At the r²SCAN+rVV10 level, a top Fe atom (originally bonded to 5 O) carrying 3 OCH3 (the surface has 3 H on its O atoms) on clean α-Fe2O3(01-12) (surface area of 1.35 nm² per cell) shows an atoms-in-molecules (AIM) Bader charge of Fe of 1.81 e, a Q_Bader(ligands, total) of -1.76 e, a distance the Fe atom is displaced outwards of 1.65 angstrom, a smallest bond length linking the iron atom to the surface of 2.01 angstrom and a number of remaining Fe–surface bonds of 2.